When inverse perovskite Ca$_3$SnN is calculated with vdW-DF-C09, the electronic DOS in a window of about ±0.2 eV centered on the Fermi energy is 0.717 states/eV per atom.

When ScAg2 in I4/mmm (on the lattice of ScCu2) is calculated with optB86b-vdW, the electronic DOS in a window of about ±0.2 eV centered on the Fermi energy is 0.330 states/eV per atom and the mean Fermi velocity ⟨v$_F$⟩ is 5.597 10⁵ m/s.